Computed values

When Rh3Ni2CuAl6 (C2/m) is calculated with MACE-MPA-0 (machine-learned potential), the compression modulus is 180 GPa.
When an In atom occupying a Si lattice site (InSi) in Ag2CuSiS4 (I-4) (1 in every 4 substituted) is calculated with DFT (r2SCAN), the DOS within ~0.4 eV of EF is 0.594 states/eV per atom.
When a Mo atom occupying a Ta lattice site (MoTa) in Ta2O5 (Cmmm) (doped with 8.33% molybdenum) is calculated with hybrid DFT (HSE06) (remark: doubtful), the theoretical width of the largest electronic gap close to EF is 1.990 eV. When Ta2O5 (phase not stated) is measured, the band gap is 4.0 eV (n-type).
When the Ba3Sr (001) surface (Cmcm) (13.7 Å thick film) is calculated with r2SCAN+SOC, the DOS within ~0.2 eV of EF is 1.364 states/eV per atom.